Calculated properties

DFT (PBE) run on Rb₂PbO₃ (rubidium lead oxide) in Cmcm, No. 63 (remark: without LO-TO splitting) finished: ω_max(Γ) = 566 cm-1